Computed values

## CdBeGe2As4 (No. 121)
optPBE-vdW results
ΔHf: -0.09 eV atom⁻¹